First-principles data

| formula | symmetry | theory | result |
|---|---|---|---|
| RhGeTe4 | Cmc21 | r2SCAN+rVV10 | E_f -0.2 eV per atom |
| SrCa7Mn7TiO22 | Cm | r2SCAN+U | Sr 4d contribution to N(EF) in states per eV per Sr atom 0.008; Ca 3d contribution to N(EF) in states per eV per Ca atom 0.005; Mn 3d contribution to N(EF) in states per eV per Mn atom 0.16; Ti 3d contribution to N(EF) in states per eV per Ti atom 0.011; O 2p contribution to N(EF) in states per eV per O atom 0.033 |
| Ba2Pd4AlSn | P-3m1 | r2SCAN | shear elastic modulus 21.5 GPa; modulus of elasticity 57.5 GPa; negative ratio of transverse to axial strain 0.34; ρ 7.01 g/cm^3; bulk modulus of elasticity 57.1 GPa; universal anisotropy index (5G_V/GR + KV/KR − 6) 0.94 |
| C6H12Cl4N2O2Sn | P-1 | r2SCAN + spin-orbit coupling | r2SCAN band gap with spin-orbit coupling 4.33 eV |
| Ba2LaF8 | I4/mmm | HSE06 | largest sphere-integrated F moment magnitude 0.36 μB |
| Sr3Ca4Sn3N2 | Cmmm | r2SCAN | solar absorptance of an opaque sample 62 %; T_lum (film thickness 10 nm) 36 %; hyperbolic bandwidth 0.00 eV; average interband ε₂ between 800 and 2500 nm 6.6 |
| Tl2Rh2USe6 | C2/m | r2SCAN+rVV10 | intraband plasma frequency 1.20 eV; rms electron group velocity at EF 2.29 ×10⁵ m/s; electrical resistivity times electron MFP 86.8 ×10⁻¹⁶ Ω m²; smallest principal plasma frequency 0.86 eV; maximum plasma frequency 1.66 eV; ρλ product along the best axis 50.9 ×10⁻¹⁶ Ω m² |
| Ti6CN | P-31c | r2SCAN | hyperbolic bandwidth 0.00 eV; average interband ε₂ between 800 and 2500 nm 36 |
| Y3AsTe2 | P-3m1 | r2SCAN+rVV10 | Bader volume averaged over Y sites 16.7 Å^3; Bader volume averaged over As sites 34.1 Å^3; Bader volume averaged over Te sites 40.2 Å^3 |
| Ca6P3N | R-3 | r2SCAN+rVV10 | E_above_hull 72 meV atom⁻¹; E_coh 4.11 eV per atom; ρ 2.23 g/cm^3 |
| CaBiGa2O6 | R3 | r2SCAN | m* of holes parallel to the (001) plane 4.8 m₀; effective hole mass along the crystallographic c axis 36 m₀ |
| NaRhSe2 | P-3m1 | r2SCAN | cell volume per atom 20 Å^3/atom |